HSE06 gives hexagonal Co2 La1(112̄0) [P6/mmm] (7.8 Å thick layer) (remark: doubtful: the cells may be in different spin or electronic states, so their differences needn't come from the stated change) a total magnetic moment per atom of 0.91 μ_B/atom.

GGA-PBEsol predicts that rhombohedral Ag1 Ni2 Sn4(0001) [R3̄m] (8.8 Å thick layer) has a WF of 4.18 eV.

GGA-PBEsol gives the neutral Ir(Sc) defect (next to 6 Ag, 2 Ir and 6 Sc) in orthorhombic Ag5 Ir1 Sc6 [Immm] (24-atom host supercell, chemical potentials taken from the elemental phases) a formation energy of -0.41 eV.

r²SCAN+rVV10 predicts that a sheet of PbGeI4 [C2/m] (1 layer) has an average nearest-neighbour interatomic distance of 3.061 Å, a height difference Δz between the highest and lowest atoms of 3.719 Å, a lattice constant a of 4.365 Å and a b-axis lattice constant of 7.687 Å.

PET-OMat-S (machine-learned potential) gives tetragonal Ag2 Al2 Sr1(110) [P4/nmm] (4.4 Å thick layer) a surface energy σ of 0.72 J/m^2.

r²SCAN gives rhombohedral Br2 I1 K1(112̄0) [R3̄m] (7.9 Å thick layer) an EA of 3.84 eV.

GGA-PBEsol gives the C(B) defect (3-fold site) in orthorhombic B4 Mn2 Ta1 [Immm] (on 1 of 20 sublattice sites) a lattice constant a of 3.007 Å, a b-axis lattice constant of 3.120 Å, a length of lattice vector c of 12.73 Å, a mean dopant-site bond length (CN = 3) of 1.792 Å and a change in average atomic volume of -0.561 %.

r²SCAN+SOC predicts that a neutral C interstitial in LaPdGa5 [P4/mmm] (28-atom cell) has a N(E) within ~0.4 eV of EF of 0.333 states/eV per atom.

LDA predicts that the (100) surface of ZrTa2C [Cmmm] (7.2 Å film) (remark: doubtful: it includes the strain energy of another functional's geometry) has a surface energy σ of 2.63 J/m^2.

HSE03 predicts that the (110) surface of TaAl [I41/amd] (11.1 Å film) has a WF of 4.05 eV.

r²SCAN+D3(BJ) gives rhombohedral Cd1 Ga5 In2 S2 Se6 [R3m] (closely spaced dopants) (remark: doubtful: the reference from which the result counts may be unsound) a pair interaction energy E_int (negative values indicate attraction) of -0.724 eV.

r²SCAN+rVV10 gives the neutral V(Ni) defect in cubic H3 Li1 Ni1 [Pm3̄m] (40-atom host supercell, chemical potentials taken from the elemental phases) a formation energy of 0.65 eV.